[RPBE//r2SCAN+rVV10] bare Co(0001), reaction MoCl4* → MoCl3* + Cl* (further dissociation; following MoCl5 → MoCl4* + Cl*; the grafted Mo is bonded to seven Co of the surface), 0.84 nm² cell (remark: not checked against measurements): reaction energy (negative = exothermic) = 0.10 eV
[r2SCAN] amorphous In-Ga-Zn oxide (In:Ga:Zn = 1:3:2), H atom (neighbours Zn at 1.66 Å (which has 3 O), Ga at 1.69 Å (3 O); nearest O at 2.58 and 2.79 Å) at an O vacancy holding one H (charge 0; as H on metal; the missing O was bonded to 2 Ga and 1 Zn; nearest metals Ga at 1.7 Å, Ga at 1.8 Å, Zn at 2.0 Å, Ga at 3.5 Å and Zn at 3.6 Å) (remark: not checked against measurements; a learned potential made the glass; this form is never the stable one in HSE06): ¹H isotropic hyperfine coupling constant = 205 MHz, ¹H hyperfine coupling tensor principal component (smallest in magnitude) = 202 MHz, ¹H HFCC (intermediate-magnitude principal component) = 204 MHz, principal value of A(¹H) with the largest magnitude = 210 MHz
[LAK + Boltzmann transport with a constant mean free path] GaLi₂ in Cmcm, r2SCAN-optimized geometry with lattice parameters c < a < b (remark: not checked against measurements): transverse orbital magnetoresistance Δρ/ρ at Bλ = 100 T nm (averaged over three axes) = 1.2 %, transverse orbital magnetoresistance Δρ/ρ at Bλ = 1000 T nm (averaged over three axes) = 23 %, orbital LMR at B × MFP = 100 T nm (mean of three axes) = 0.22 %, orbital LMR at B × MFP = 1000 T nm (mean of three axes) = 7.0 %
[HSE06 on r2SCAN+rVV10 geometries] La-doped wurtzite Al₀.₈₃Sc₀.₁₇N with La on 12.5% of cation sites, stress-free, single Al₃₄Sc₈La₆N₄₈ special quasirandom structure, collective polarization reversal through the hexagonal-BN-like intermediate (remark: not checked against measurements): transition-state energy for polarization switching, relative to the initial polar state = 194.3 meV per formula unit
[r2SCAN-D4/SMD//B3LYP-D4 with no outer waters and a literature proton hydration energy] the aqueous equilibrium [Ru(H2PO4)(H2O)5]²⁺ ⇌ [Ru(HPO4)(H2O)5]⁺ + H⁺, ligand, in any protonation state: phosphate (remark: the same calculation in ωB97M-V/SMD missed its lab check; the method's mean absolute error on like measurements is 4.0 log units): acid dissociation exponent at 25 °C = -4.0
[optB88-vdW//r2SCAN+rVV10] W (110), bare, reaction HfCp2Cl2 → HfC10H8Cl* + H* + H* + Cl* (in which further bonds part too; HfCp2Cl2 = dichlorobis(cyclopentadienyl)hafnium), 1.13 nm² periodic slab model (remark: r2SCAN+rVV10 missed its lab check on barriers; other bonds change too; the adsorbed molecule has a nearly broken bond; the saddle covers only part of the step; the saddle may be that of another motion): E_a from the adsorbed state = 0.05 eV
[r2SCAN] indium zinc oxide (amorphous, 1 In per 1 Zn), In atom (bonded to 6 O; 3.38 Å from the defect) at an O vacancy (charge +2; the missing O was bonded to 4 In; nearest metals In at 2.1 Å, In at 2.3 Å, In at 2.3 Å, In at 2.6 Å and Zn at 3.0 Å) (remark: not checked against measurements; a learned potential made the glass; without the cell's charged background, about 0.2 eV higher per unit of positive charge; with the core hole its sign may differ): In 1s XPS binding energy shift (initial-state approximation) referenced to the mean of all In sites in the defect-free film = -0.10 eV, initial-state In 1s core-level shift (CLS) from the same atom's binding energy in the pristine structure = -0.16 eV
[r2SCAN molecular dynamics] hydrogen-terminated Si₀.₅Ge₀.₅ (100)-(2×1) with singly capped dimer atoms, modified by adding 1.6 × 10¹⁴ cm⁻² of HCl, recoil ejection of SiH2 from the surface, kick along the outward normal to the group SiH2 as a whole, which has 1 Si-Si and 1 Si-Ge bonds to the surface and whose Si lies 1.87 Å below the highest atom, 1.22 nm² cell at 0 K, one trajectory after a recoil of 5.673 eV: F_restoring on SiH₂ at t = 182.15 fs = 0.03 eV/Å
[optB88-vdW//rev-vdW-DF2] cleavage of chlorine from surface-bound Al(CH₃)₂Cl, with Al(CH₃)₂ and Cl both staying adsorbed, on RuAl(100) terminated by aluminum (remark: this method puts whole depositions too far uphill): Δ_rE for separately adsorbed species = 0.52 eV
[ωB97M-V//PBE0-D3(BJ)] the gas-phase reaction Hf(OiPr)4 + HF → HfF(OiPr)3 + iPrOH (remark: not checked against measurements): reaction enthalpy change, ΔH_rxn (298 K) = -46.9 kJ mol⁻¹, Gibbs free energy of reaction at 298 K and 1 bar = -53 kJ mol⁻¹, Gibbs free energy of reaction at 500 K and 1 bar = -60 kJ mol⁻¹, Gibbs free energy of reaction at 700 K and 1 bar = -67 kJ mol⁻¹
[r2SCAN] Ti segregant at the N-terminated Rh(111)/TiN(111) coincidence interface, solute occupying the most open Rh site, one per 1.00 nm², surface cells matched 16:13, rotated by 13.9°, TiN strained -0.4% and -0.4% (remark: not checked against measurements; an idealized interface, with no sites tried inside the TiN): dopant or impurity segregation energy, bulk Rh substitutional site as zero (negative if trapped) = -0.10 eV
[RPBE-D3//r2SCAN+rVV10] Ti(OiPr)4 adsorbed on bare monoclinic ZrO2(-111), intact molecule, surface coverage 0.56 nm^-2 (remark: not checked against measurements; at best metastable, as a reacted form is lower in r2SCAN+rVV10): adsorption energy, negative when adsorption is favourable = -2.89 eV
[PBE0-D3(BJ)/SMD//B3LYP-D4] H₂O₂ + SiH₂(OH)(SiH₂OH) reaction yielding H₂O + SiH₂(OH)(OSiH₂OH) in water, 1 M in pure H2O, no dissociation, no explicit solvent waters (remark: checked against only a few measurements): free energy of reaction ΔG_r (T = 25 °C) = -543.8 kJ mol⁻¹
[transition-state theory on rev-vdW-DF2//r2SCAN+rVV10] OH-terminated amorphous SiO₂ (4.1 OH nm⁻²), reaction [CH3O3S]* + Ru(EtCp)2 → EtCp* + [CH3O3S]Ru(EtCp) (Ru(EtCp)2 = bis(ethylcyclopentadienyl)ruthenium) at a full inhibitor layer of methanesulfonic acid (bound by MeSO3H + OH* → CH3SO3* + H2O; 3.4 per nm²), less one molecule per cell,, 1.45 nm² surface unit cell, gas-phase pressure of 10 Pa (remark: not checked against measurements; from a constrained structure, not a true saddle; one patch of a glass that a learned potential made; the constraint may raise the top; the slab has a lower form; with estimated vibrations): log10 of the site-normalized net reaction rate in s⁻¹ at 150 °C, with competing channels neglected = -39.7, log10 of the site-normalized net reaction rate in s⁻¹ at 250 °C, with competing channels neglected = -32.8, log10 of the site-normalized net reaction rate in s⁻¹ at 350 °C, with competing channels neglected = -28.0
[binary-encounter-Bethe (BEB) theory on Hartree-Fock orbitals with an ωB97M-V threshold] gaseous Sn(SiH3)4, name: tetrakis(silyl)tin (remark: not checked against measurements): total ionization cross section at an incident electron energy of 70 eV = 22.0 Å², total ionization cross section at an incident electron energy of 100 eV = 20.2 Å², total ionization cross section at an incident electron energy of 200 eV = 14.6 Å², total ionization cross section at an incident electron energy of 500 eV = 7.97 Å², total ionization cross section at an incident electron energy of 1000 eV = 4.69 Å²
[ωB97M-V//ωB97X-D3(BJ)] gas-phase dissociation Si(OMe)2 → Si(OMe) + OCH3 (remark: not checked against measurements): bond strength (BDE, 0 K) = 4.81 eV
[binary-encounter-Bethe (BEB) theory on Hartree-Fock orbitals with an ωB97M-V threshold] gaseous RhH(PF3)2, name: hydridobis(trifluorophosphine)rhodium (remark: not checked against measurements; Hartree-Fock's electronic state may differ from DFT's): electron-impact ionisation rate coefficient for Maxwellian electrons at kT = 2 eV = 2.9e-16 m³/s, electron-impact ionisation rate coefficient for Maxwellian electrons at kT = 3 eV = 2.2e-15 m³/s, electron-impact ionisation rate coefficient for Maxwellian electrons at kT = 5 eV = 1.4e-14 m³/s, electron-impact ionisation rate coefficient for Maxwellian electrons at kT = 10 eV = 8.2e-14 m³/s
[CCSD(T)//PBE0-D3(BJ)] gas-phase reaction GaEt3(C2H4) → GaEt3 + C2H4 (remark: a ligand is only loosely held): DH_298 (bond dissociation enthalpy) = 25.8 kJ mol⁻¹
[RPBE] pseudomorphic Au on clean TiC(100) (remark: the same calculation in r2SCAN+rVV10 missed its lab check on wetting): energy change per atom on transferring metal from its unstrained bulk to monolayer 1 (negative when it wets) = 0.37 eV, layer-resolved formation energy per atom, ML 2, relative to unstrained bulk metal = -0.44 eV, layer-resolved formation energy per atom, ML 3, relative to unstrained bulk metal = 0.06 eV, γ(1 ML/substrate) − γ(bare substrate), with μ_metal = E_bulk = 0.64 J m-2, binding energy per atom of the first monolayer relative to free atoms (positive = bound) = 2.08 eV
[HSE06-D3(BJ)//r2SCAN+rVV10] a-Si₂N₂O with NH₂, OH and NH surface densities of 1.7, 3.4 and 3.4 nm⁻², reaction O-H* + Si3H8 → O-SiH2(SiH3)* + SiH4, 1.18 nm² periodic slab model (remark: not checked against measurements; its edge-sharing tetrahedra may be unusually reactive; one patch of a glass that a learned potential made; the slab has a lower form): reaction energy from the separated reactants to the adsorbed products = -1.26 eV, overall reaction energy, separated reactants to separated products = -1.18 eV, product desorption energy = 0.08 eV
[HSE06 on r2SCAN+rVV10 geometries] a free-standing (001) film of 6 cation layers cut from polar orthorhombic (Pca21) Hf0.5Zr0.5O2, polar axis c, Hf and Zr in alternate planes, with 2 NH3 taken up on each face per 26 Å² cell, faces named by its polarization as cut (remark: not checked against measurements; the film left that phase as it relaxed, and what it became depends on the search; sensitive to the arrangement of H): vacuum level on the side the polarization points toward minus that on the opposite side = -1.21 eV
[ωB97M-V/SMD//B3LYP-D4] H₃O⁺-mediated hydrolytic rupture of the Nb–N bond of the oxidized niobium nitride surface model NbO(OH)₂-NHNbO(OH)₂ in aqueous acid, reactants plus 3 explicit H2O, etchant conc. 1 M, hydrolysis route (remark: this method missed its lab check; includes the metal's uptake of water; the metal may hold too few waters; forms with a further bridge, which can be much lower, were left out): electronic energy ΔE of the prereaction complex referenced to the free reactants = -162.9 kJ mol⁻¹, ΔE_elec of the product complex vs. separated reactants = -193.6 kJ mol⁻¹
[PBEsol] rock-salt MgO with 4 Be for Mg in 16 formula units, one quasi-random cell, (111) film at -1% biaxial strain, space group P1, pseudocubic axes a ≤ b ≤ c (remark: not checked against measurements; for one orientation of the dopants): lattice parameter a = 4.139 Å, lattice parameter b = 4.142 Å, lattice parameter c = 4.175 Å, formula-unit volume = 17.88 Å^3, maximum deviation of the cell angles from 90° = 1.9 degrees
[harmonic transition-state theory on optB88-vdW//rev-vdW-DF2] scission of surface-bound Ti(NH₂)F₃ into surface-bound TiF₃ and NH₂ on the N/Ti termination of TiN(100) (remark: the same calculation in rev-vdW-DF2 missed its lab check on barriers): log₁₀ of the forward rate constant k_f (s⁻¹) at 200 °C = -6.1, log₁₀ of the forward rate constant k_f (s⁻¹) at 300 °C = -2.6, log₁₀ of the forward rate constant k_f (s⁻¹) at 400 °C = -0.1, log10 k_b (s⁻¹ per site, unit coverages) at 300 °C = 11.1